DFT results

r2SCAN+rVV10 run on cesium tantalum molybdenum nitride (CsTa9Mo6N18) (P-62m) finished: B0 = 163 GPa
r2SCAN run on Mg2Zn2Te3Se (P-4m2) finished: B0 = 46 GPa
r2SCAN run on Lu4Ni3Si2PI (P-6m2) finished: B0 = 84 GPa
r2SCAN run on Nd3Au3Sb4 (I-43d) finished: B0 = 83 GPa
r2SCAN run on calcium lanthanum oxide (CaLa4O6) (C2/m) finished: B0 = 100 GPa
r2SCAN run on scandium titanium copper arsenide (ScTiCu2As3) (R3m) finished: B0 = 109 GPa
r2SCAN+U run on titanium vanadium oxide (TiV9O25) (P2_1/m) finished: B0 = 81 GPa
r2SCAN+rVV10 run on cadmium tin arsenide (CdSnAs2) (P3m1) finished: B0 = 54 GPa
r2SCAN run on BaSrCa4Ru8Si8 (P4/mmm) finished: B0 = 77 GPa
r2SCAN run on Ce3Zr9C8N4 (Pmm2) finished: B0 = 200 GPa
r2SCAN run on TlAsTeO6 (P-31c) finished: B0 = 69 GPa
r2SCAN run on Mg9Ni7Sn8 (F-43m) finished: B0 = 76 GPa
r2SCAN run on Th6Pt4Sn3 (I4/mcm) finished: B0 = 88 GPa
r2SCAN+rVV10 run on lanthanum ytterbium aluminum bromide (La2YbAlBr3) (P4/mmm) finished: B0 = 40 GPa
r2SCAN+rVV10 run on Ga4AlN5 (I-4m2) finished: B0 = 203 GPa
r2SCAN run on Zn6SiCl16 (I-43m) finished: B0 = 10 GPa
r2SCAN run on Y-Hf-Pd compound YHfPd6 (R-3m) finished: B0 = 163 GPa
r2SCAN run on NdMo2Fe10 (Immm) finished: B0 = 148 GPa
r2SCAN run on lithium magnesium arsenide (LiMgAs) (F-43m) finished: B0 = 51 GPa
r2SCAN+rVV10 run on monoclinic RhBi2 finished: B0 = 98 GPa
r2SCAN+rVV10 run on potassium mercury sulfide (K2Hg3S4) (Pbcn) finished: B0 = 30 GPa
r2SCAN run on titanium telluride (Ti5Te4) (I4/m) finished: B0 = 41 GPa
r2SCAN run on scandium hafnium nitride (Sc4HfN5) (I4/mmm) finished: B0 = 227 GPa
r2SCAN+U run on Cu6Ge5O14(BO3)F (P1) finished: B0 = 62 GPa